Simulation summary

O as an interstitial at the interface of Si on Si0.75Ge0.25(001), 1.66×10¹⁴ per cm² by DFT (r2SCAN) (remark: the alloy is an ordered stand-in; a nearly equal site gives another shift) → E_rel of an interstitial in the Si₀.₇₅Ge₀.₂₅ interior vs. the main interface site -0.02 eV, relative energy of the interface interstitial (main interface site as zero) 0.00 eV, energy of an interstitial in Si away from the interface, relative to the main interface site 0.03 eV
trigonal ZrSe₂(0001) with an orthorhombic Pt₂Ge₃(001) overlayer by r2SCAN+rVV10 (remark: this method failed a lab check: work of separation) → W_sep 0.52 J/m^2
orthorhombic InI(010) with a trigonal GeO₂(10-11) overlayer by r2SCAN+rVV10 → W_sep 0.63 J/m^2, shortest nearest-neighbor distance across the interface 2.11 Å, interface dipole 0.80 eV
Sm/ZnTe(110) Schottky junction by r2SCAN with HSE06 band edges (remark: this method failed a lab check: a barrier's change between two contacts on one III–V crystal; this method failed a lab check: a barrier's change between two nitrides or other such compounds on Si or Ge; 4f levels left out) → Schottky barrier height for electrons 0.83 eV, Schottky barrier height for holes 1.12 eV
cubic KZnF₃(100) with a tetragonal LaSF(001) overlayer by r2SCAN+rVV10 → W_sep 0.90 J/m^2, shortest nearest-neighbor distance across the interface 2.39 Å, interface dipole 0.47 eV
YAs/3C-SiC(001) Schottky junction by DFT (r2SCAN) → interfacial energy σ 2.20 J/m^2
crystalline MoTaC₂/amorphous ZrO₂ interface, interfacial oxygen 7 nm⁻² by DFT (r2SCAN) (remark: a learned potential made the glass; this method failed its lab check) → gate electrode EWF 4.131 eV
hexagonal Yb₃Si₅(10-10)/hexagonal BeO(10-10) contact by r2SCAN+rVV10 with HSE06 band edges (remark: this method failed a lab check: a barrier's change between two metals on one substrate) → Schottky barrier height for electrons 4.74 eV, Schottky barrier height for holes 4.86 eV